Computed values

We ran r²SCAN on an erbium substitutional on aluminum in luzonite-type Ga3AlAs4 (ordered alloy) and found that its Bader charge of the Er atom in charge state 0 is 1.71 e.
We ran r²SCAN on an erbium substitutional on silicon in Si2CN4 (silicon carbodiimide nitride) (Aea2) and found that its Bader charge of the Er atom in charge state +3 is 2.13 e and its Bader charge of the Er atom in charge state -1 is 2.06 e.
We ran r²SCAN on an erbium substitutional on aluminum in GaAl7N8 (Cm) (chemically ordered alloy, 2a site, 4 N neighbors, mean bond length 1.90 Å) and found that its Bader charge of the Er atom in charge state 0 is 1.89 e.